{"compound": "amorphous InGaZnO4 (cooled at 270 K/ps)", "system": "Zn atom (neighbours O at 1.91, 1.95, 2.03 and 2.05 Å; H at 1.79 Å; nearest metal Ga at 3.05 Å; 1.79 Å from the defect) at interstitial H (charge 0; as H on metal; nearest metals Zn at 1.8 Å, Zn at 2.0 Å, In at 2.3 Å, Ga at 2.7 Å and Ga at 3.1 Å)", "method": "LAK on r2SCAN geometries", "remark": "a learned potential made the glass; this form is never the stable one in HSE06", "net s spin on the atom (in its PAW sphere) [electrons]": -0.015, "net p spin on the atom (in its PAW sphere) [electrons]": -0.010, "net d spin on the atom (in its PAW sphere) [electrons]": 0.080}